DFT results

Calculations on the Fe-Ni compound Fe$_{2}$Ni (space group I4/mmm, #139) with DFT-LDA yield a density of states within about 0.2 eV of the Fermi level of 0.834 states/eV per atom, a mean Fermi velocity of 3.488 10⁵ m/s, a spin polarisation near the Fermi level of -32.97 % and a largest spin moment on one atom of 2.496 μB.